First-principles data

We ran transition-state theory on optB88-vdW//r²SCAN+rVV10 on the reaction N-H* + Hf(NMe2)4 → N-Hf(NMe2)3* + HNMe2 (Hf(NMe2)4 = tetrakis(dimethylamido)hafnium) at a full inhibitor layer of hexafluoroacetylacetone (enol) (bound by Hhfac + NH2* → C5HO2F6* + NH3; 1.7 per nm²) on NH2/NH-terminated amorphous Si3N4 (4.3 NH2/nm², 4.3 NH/nm²) (1.16 nm² slab cell, gas phase at 10 Pa) (remark: not checked against measurements; its edge-sharing tetrahedra may be unusually reactive; one patch of a glass that a learned potential made; the slab has a lower form; with estimated vibrations) and found that its Arrhenius activation energy of the reaction from the adsorbed state (250 °C) is 2.03 eV, its log10 of the rate constant of the reaction from the adsorbed state in s⁻¹ (250 °C) is -10.9 and its log10 of the reaction probability per collision (250 °C) is -21.6.
We ran transition-state theory on optB88-vdW//r²SCAN+rVV10 on the reaction O-H* + MoCl5 → O-MoCl4* + HCl at a full inhibitor layer of 1,2,4-triazole (bound by triazole + OH* → C2H2N3* + H2O; 2.7 per nm²) on amorphous Al2O3 surface bearing 7.2 OH groups per nm² (1.11 nm² slab cell, gas phase at 10 Pa) (remark: not checked against measurements; one patch of a glass that a learned potential made; the slab has a lower form; with estimated vibrations) and found that its Arrhenius activation energy of the reaction from the adsorbed state (400 °C) is 1.26 eV, its log10 of the rate constant of the reaction from the adsorbed state in s⁻¹ (400 °C) is 3.8, its log10 of the reverse rate constant in s⁻¹ (400 °C) is 8.6 and its log10 of the reaction probability per collision (400 °C) is -1.0.
We ran transition-state theory on optB88-vdW//r²SCAN+rVV10 on the reaction [C4H7O]* + Ru(EtCp)(dmpd) → dmpd* + [C4H7O]Ru(EtCp)* (Ru(EtCp)(dmpd) = (2,4-dimethylpentadienyl)(ethylcyclopentadienyl)ruthenium) at a full inhibitor layer of butanal (bound by butanal → C4H7O* + ½ H2; 5.6 per nm²) on bare TiN(100) surface (1.78 nm² slab cell, gas phase at 10 Pa) (remark: not checked against measurements; from a constrained structure, not a true saddle; with estimated vibrations) and found that its Arrhenius activation energy of the reaction from the adsorbed state (250 °C) is 6.18 eV, its log10 of the rate constant of the reaction from the adsorbed state in s⁻¹ (250 °C) is -45.9 and its log10 of the reaction probability per collision (250 °C) is -57.7.
When the reaction O-H* + Ru(EtCp)2 → O-Ru(EtCp)* + EtCpH (Ru(EtCp)2 = bis(ethylcyclopentadienyl)ruthenium) at a full inhibitor layer of butyltrihydroxysilane (bound by Si(nBu)(OH)3 + H* → SiC4H11O2* + H2O; 2.8 per nm²), less one molecule per cell, on amorphous SiO2 surface bearing 4.1 OH groups per nm² (1.45 nm² slab cell, gas phase at 10 Pa) is calculated with transition-state theory on r²SCAN+rVV10 (remark: not checked against measurements; an unconfirmed saddle; one patch of a glass that a learned potential made; the slab has a lower form; with estimated vibrations), the Arrhenius activation energy of the reaction from the adsorbed state (250 °C) is 2.12 eV, the log10 of the prefactor of the reaction from the adsorbed state in s⁻¹ (250 °C) is 11.1, the log10 of the rate constant of the reaction from the adsorbed state in s⁻¹ (250 °C) is -9.4, the log10 of the reverse rate constant in s⁻¹ (250 °C) is 5.4 and the log10 of the reaction probability per collision (250 °C) is -18.7.
We ran transition-state theory on optB88-vdW//r²SCAN+rVV10 on the reaction Ru(tmm)(CO)3 → C7H5O3Ru* + H* (by C-H scission; Ru(tmm)(CO)3 = tricarbonyl(trimethylenemethane)ruthenium) at a full inhibitor layer of trimethoxy(propyl)silane (bound by Si(nPr)(OMe)3 → SiC6H15O3* + ½ H2; 1.9 per nm²) on clean ruthenium (0001) surface (1.57 nm² slab cell, gas phase at 10 Pa) (remark: not checked against measurements; an unconfirmed saddle; the inhibitors move aside, over an unknown barrier; with estimated vibrations) and found that its Arrhenius activation energy of the reaction from the adsorbed state (250 °C) is 0.78 eV, its log10 of the rate constant of the reaction from the adsorbed state in s⁻¹ (250 °C) is 4.9, its log10 of the reverse rate constant in s⁻¹ (250 °C) is 7.8 and its log10 of the reaction probability per collision (250 °C) is -7.4.
We ran transition-state theory on r²SCAN+rVV10 on the reaction O-H* + Ru(EtCp)2 → O-Ru(EtCp)* + EtCpH (Ru(EtCp)2 = bis(ethylcyclopentadienyl)ruthenium) at a full inhibitor layer of trimethoxy(propyl)silane (bound by Si(nPr)(OMe)3 + H* → SiC5H13O2* + CH4O; 2.5 per nm²), less one molecule per cell, on amorphous HfO2 surface bearing 6.7 OH groups per nm² (1.19 nm² slab cell, gas phase at 10 Pa) (remark: not checked against measurements; a surface atom is drawn up, over an unknown barrier; an unconfirmed saddle; one patch of a glass that a learned potential made; with estimated vibrations) and found that its Arrhenius activation energy of the reaction from the adsorbed state (250 °C) is 3.23 eV, its log10 of the prefactor of the reaction from the adsorbed state in s⁻¹ (250 °C) is 12.5, its log10 of the rate constant of the reaction from the adsorbed state in s⁻¹ (250 °C) is -18.7, its log10 of the reverse rate constant in s⁻¹ (250 °C) is 7.7 and its log10 of the reaction probability per collision (250 °C) is -30.4.
We ran transition-state theory on rev-vdW-DF2//r²SCAN+rVV10 on the reaction Mo(CO)6 → Mo(CO)5* + CO* at a full inhibitor layer of pyrrole (bound by pyrrole → C4H4N* + ½ H2; 4.7 per nm²), less one molecule per cell, on clean tungsten (110) surface (1.48 nm² slab cell, gas phase at 10 Pa) (remark: not checked against measurements; from a constrained structure, not a true saddle; with estimated vibrations) and found that its Arrhenius activation energy of the reaction from the adsorbed state (250 °C) is 0.57 eV, its log10 of the rate constant of the reaction from the adsorbed state in s⁻¹ (250 °C) is 7.6, its log10 of the reverse rate constant in s⁻¹ (250 °C) is 0.8 and its log10 of the forward rate per site in s⁻¹, ignoring the reverse reaction (250 °C) is -0.4.
When the reaction [C4H9S]* + Ru(tmm)(CO)3 → [C4H9S]Ru(tmm)(CO)2* + CO (Ru(tmm)(CO)3 = tricarbonyl(trimethylenemethane)ruthenium) at a full inhibitor layer of butanethiol (bound by BuSH + OH* → C4H9S* + H2O; 3.0 per nm²) on hydroxylated monoclinic ZrO2(-111), with 4.5 bridging OH per nm² (1.33 nm² cell, gas at 10 Pa) is calculated with transition-state theory on ωB97M-V//r²SCAN+rVV10 (remark: not checked against measurements; an unconfirmed saddle; with estimated vibrations), the Arrhenius activation energy of the reaction from the adsorbed state (250 °C) is 1.81 eV, the log10 of the rate constant of the reaction from the adsorbed state in s⁻¹ (250 °C) is -4.5, the log10 of the reverse rate constant in s⁻¹ (250 °C) is 3.8 and the log10 of the reaction probability per collision (250 °C) is -13.4.